Computed values

NMe3 adsorbed on β-Si3N4(0001) with 6.0 NH2 and 6.0 NH per nm², non-dissociative adsorption, θ = 0.67 nm⁻² by r²SCAN+rVV10 (remark: not checked against measurements) → Ead (negative values indicate attraction to the surface) -0.39 eV
reaction SiH2Cl2(g) + SiH4(g) → SiH3SiHCl2(g) + H2(g) by transition-state theory with Eckart tunneling on CCSD(T)//ωB97X-D3(BJ) (remark: not checked against measurements) → log10 of the high-pressure-limit rate constant (cm³ molecule⁻¹ s⁻¹) at 100 °C -52.8, log10 of the high-pressure-limit rate constant (cm³ molecule⁻¹ s⁻¹) at 200 °C -44.5, log10 of the high-pressure-limit rate constant (cm³ molecule⁻¹ s⁻¹) at 300 °C -38.9, log10 of the high-pressure-limit rate constant (cm³ molecule⁻¹ s⁻¹) at 400 °C -35.0